DFT (PBEsol) predicts that substitutional Mn on the W site at the 1/2⟨111⟩ edge dislocation in W (space group Im-3m) (Burgers vector b = 1/2⟨111⟩, ξ = ⟨112⟩, glide on (110), linear defect density of 1 per 7.7 Å) has a distance of the lowest-energy site from the dislocation core centre of 0.8 angstrom. r2SCAN meta-GGA predicts that a vacant P site at the P-core 30° Shockley partial dislocation in InP (space group F-43m) (Burgers vector 1/6⟨112⟩, line along ⟨110⟩, glide plane (111), core structure: glide set, with its core atoms paired along the line, one defect per 16.7 Å of line) has a distance r from the core center, most stable site, charge state -1 of 0.6 angstrom and a percentage excess in Voronoi volume, in the pristine core, at its preferred site in charge state -1 of -4.3 %.